Calculated properties

C₃H₆CrN₂O₆ [P2₁/m, no. 11] (-2.25% biaxial strain in the (001) plane, other dimensions held) was studied in rVV10 (remark: doubtful), where its mh* (harmonic average over directions) equals 4.547 m_0.
GaSbSe₂Te [P3m1, no. 156] was studied in rev-vdW-DF2, where its atomic volume equals 26.2 Å^3/atom.
SnTa₂TiSe₈ [P2/m, no. 10] was studied in r²SCAN, where its average DOS within approximately ±0.4 eV of the Fermi level equals 0.372 states/eV per atom.
Pt₂Mg [Pnma, no. 62] was studied in EAM (force field), where its atomic volume equals 16.1 Å^3/atom.
Within LDA, NpAsS [P4/nmm, no. 129] (+0.5% biaxial strain in the (001) plane) is found to have an average DOS within approximately ±0.2 eV of the Fermi level of 1.924 states/eV per atom, a spin polarization around the Fermi energy of 85.56 % and a max. atomic spin moment ms of 3.221 μ_B.
Within MACE-MPA-0 (machine-learned potential), Sm₆O₆TeS₂ [P3̄1m, no. 162] is found to have an atomic volume of 18.9 Å^3/atom.
MnCo₂La₆ [P3̄1m, no. 162] was studied in PBEsol, where its polycrystalline shear modulus in the Voigt-Reuss-Hill approximation equals 9.82 GPa, its Hill-averaged Young's modulus equals 26.24 GPa, its C11 equals 50.30 GPa, its C12 equals 18.17 GPa, its C13 equals 16.96 GPa and its C33 equals 37.73 GPa.
BaPbZr2O6 [Amm2] was studied in SCAN, where its atomic volume equals 14.7 Å^3/atom.
Within PBEsol, Ga₇P₂As₃Sb₂ [Cm, no. 8] (at 2 GPa) is found to have an atomic volume of 22.8 Å^3/atom.
Within r²SCAN, GaPt₂Mg [Fm3̄m, no. 225] is found to have a calculated density of 13.43 g cm⁻³, an average nearest-neighbour interatomic distance of 2.689 angstrom, a length of lattice vector a of 6.211 angstrom and a mean distance d_avg of the 8 nearest atoms from the Pt site of 2.689 angstrom.
Mn3Si2 [R-3m] was studied in SevenNet-l3i5 (machine-learned potential), where its bulk modulus B equals 173 GPa.
Ga₂In₄P₅As [P3m1, no. 156] was studied in HSE06, where its ΔHf equals -0.35 eV/atom.
Within HSE06, Bi₂HgHf₆ [P6̄2m, no. 189] is found to have a calculated energy gap of 0.00 eV.
Within PBEsol, Mo₅W₂Ta [P4/mmm, no. 123] is found to have an average DOS within approximately ±0.4 eV of the Fermi level of 0.485 states/eV per atom and an energy difference ΔE with respect to the I4/mmm ordered configuration of -1.006 meV/atom.
ordered RhAsTe₀.₇₅Se₀.₂₅ [R3, no. 146] was studied in LAK, where its calculated energy gap equals 0.72 eV.
Within SevenNet-0 (machine-learned potential), IrNi₂Mn₃Si₆ [C2/m, no. 12] is found to have a polycrystalline shear modulus in the Voigt-Reuss-Hill approximation of 31.26 GPa, a Hill-averaged Young's modulus of 88.74 GPa, a ν_VRH of 0.419, a polycrystalline P-wave velocity of 5.405 km/s, a polycrystalline transverse sound velocity of 2.014 km/s and a θD from the mean sound velocity of 301.1 K.